DFT results

[DFT-LDA] Mo2SSeTe2 in P3m1, Fe substituting for Mo (next to 3 S and 3 Te), 1 in 8: calculated gap between filled and empty levels = 0.000 eV
[DFT-LDA] AsGa3PSb in #44, lead substitutional on gallium (next to 2 P and 2 Sb), 16.7% Pb: calculated gap between filled and empty levels = 0.000 eV
[GGA-PBEsol] Co3IrSi4 in #146: calculated gap between filled and empty levels = 0.000 eV
[GGA-PBEsol] AlAs4In4P in #8: calculated gap between filled and empty levels = 0.137 eV
[DFT-LDA] AsIMo in #186, neutral molybdenum on the iodine site, 24-atom cell: calculated gap between filled and empty levels = 0.000 eV
[PBE+D3] LiGaSSe in Pmn21, As substituting for Se, 25% As: calculated gap between filled and empty levels = 0.000 eV
[GGA-PBE] AlAs2In5P4 in #8, lead substitutional on indium (site 5 of 5), 1 in 15: calculated gap between filled and empty levels = 0.000 eV
[GGA-PBEsol] AlSc4N5 in I4/m: calculated gap between filled and empty levels = 0.188 eV
[GGA-PBE] Al2NP in #160, germanium substitutional on phosphorus, 14.3% Ge: calculated gap between filled and empty levels = 0.000 eV
[GGA-PBE] Hf3ZrSe8 in P-3m1, neutral Hf vacancy (site 1 of 2), 36-atom cell (remark: doubtful: the moment doesn't fit the electron count, so bands are partly filled on this k-mesh): calculated gap between filled and empty levels = 0.000 eV
[GGA-PBEsol] PbSSeSn in #25: calculated gap between filled and empty levels = 0.000 eV
[HSEsol] ScBi2FeO6 in R3, Cl substituting for O (site 1 of 2), 16.7% Cl (remark: not the ground state): calculated gap between filled and empty levels = 1.972 eV, net spin moment of the cell = 4 μB, largest spin moment on one atom = 3.341 μB
[GGA-PBEsol] Zn2SiGeAs4 in I-4, Bi substituting for Ge, 1 in 4: calculated gap between filled and empty levels = 0.000 eV
[GGA-PBE] AlAs2In2Sb in #156, silicon substitutional on antimony, 1 in 4: calculated gap between filled and empty levels = 0.000 eV
[HSE06+D3(BJ)] ordered Sn0.75Ge0.25O2 in #71, bismuth substitutional on tin (site 2 of 2), 1 in 6: calculated gap between filled and empty levels = 0.000 eV
[GGA-PBEsol] ordered PbSe0.25S0.75 in #221, chlorine substitutional on selenium, 1 in 4: calculated gap between filled and empty levels = 0.000 eV
[rev-vdW-DF2] ordered W0.25Mo0.75Se2 in #25, neutral molybdenum on the selenium site (site 1 of 4), 24-atom cell: calculated gap between filled and empty levels = 0.000 eV
[GGA-PBEsol] inverse spinel Cd2O4Sn in #74, indium substitutional on cadmium (4-fold site), 1 in 8: calculated gap between filled and empty levels = 0.000 eV
[BLYP+D3(BJ)] SnSi2CGe2 in P3m1, B substituting for C, 1 in 4: calculated gap between filled and empty levels = 0.000 eV
[r²SCAN] AlMnO3 in #2, neutral aluminum vacancy, 30-atom cell: calculated gap between filled and empty levels = 0.543 eV
[GGA-PBE] Al2Ga2InSb5 in #8, germanium substitutional on antimony (next to 1 Al and 3 In), 1 in 15: calculated gap between filled and empty levels = 0.000 eV
[GGA-PBEsol] AlGaIn2Sb4 in #25, mercury substitutional on gallium, 1 in 4: calculated gap between filled and empty levels = 0.000 eV
[HSE] AsBr2RbSn2 in #187 (remark: doubtful: the step to a band edge, which was taken from another method's bands, may not hold here): calculated gap between filled and empty levels = 0.058 eV
[TPSS] cubic BaO3Zr, nitrogen substitutional on oxygen, 16.7% N (remark: doubtful: the cell's symmetry or starting geometry may have kept it from a lower structure): calculated gap between filled and empty levels = 0.000 eV
[LAK] PTa in #109, vanadium substitutional on tantalum, 1 in 18: calculated gap between filled and empty levels = 0.000 eV
[GGA-PBEsol] BiSbSeTe2 in P1, neutral Bi-on-Se antisite (3-fold site), 30-atom cell: calculated gap between filled and empty levels = 0.000 eV
[DFT-LDA] Ge5Si in #164: calculated gap between filled and empty levels = 0.061 eV
[r2SCAN+rVV10] 2H-Se2W, neutral tungsten vacancy, 24-atom cell (remark: doubtful: the moment doesn't fit the electron count, so bands are partly filled on this k-mesh): calculated gap between filled and empty levels = 0.000 eV
[r²SCAN] Al2As2GaP in #156, neutral phosphorus self-interstitial, 24-atom cell: calculated gap between filled and empty levels = 0.000 eV
[GGA-PBE] half-Heusler NiSnTi, neutral nickel vacancy, 24-atom cell: calculated gap between filled and empty levels = 0.158 eV
[PBE0] AsSe3Tl3 in #160, neutral arsenic on the thallium site, 28-atom cell: calculated gap between filled and empty levels = 1.333 eV
[r²SCAN] MoSn2 in #180, neutral molybdenum vacancy, 27-atom cell: calculated gap between filled and empty levels = 0.000 eV